At the transition-state theory on rev-vdW-DF2//r2SCAN+rVV10 (no better than guessing on published processes) level, the initial uptake of MoO2Br2 after the inhibitor (dimethylamino)trimethylsilane (100 Pa; a layer with a one-molecule gap in each cell wherever it stays) on pristine TiN(100) against an amorphous SiO2 surface carrying 4.1 OH groups per nm² (precursor pressure at the surface 10 Pa) (remark: this method missed its lab check on sticking probabilities; first steps on ideal surfaces, not a film's selectivity; one patch of a glass that a learned potential made; the slab has a lower form; this approach missed its lab check on selectivity) shows a log₁₀ of the uptake selectivity ratio, TiN(100) over SiO2, at 250 °C of 8.0.